formula & symmetry & system & functional & calculated electronic band gap [eV] \\
\hline
InAg3 & #187 & at the lattice parameters of Ag3Al & HSE06 & 0.00 \\
B2NP & #26 & -3.6% biaxial strain parallel to (100) & TASK & 0.87 \\